Calculated properties

1. Ag5Au3 (Pmm2): DFT (PBEsol) enthalpy of formation 0.0 eV atom⁻¹
2. CdBr2 (R-3m), sheet, 3 layers: r²SCAN+D3(BJ) (remark: doubtful) mh* (harmonic average over directions) 0.941 m0
3. Cu3SbSe4 (I-42m), Ga substituting for Cu (site 2 of 2), 1 in 12: N12 near-Fermi-level density of states (DOS, window half-width ≈ 0.4 eV) 0.400 states/eV per atom
4. In3Al3Se2Te4 (Cm): HSE06+D3 average bond length from Se to its 3 closest atoms 2.564 Å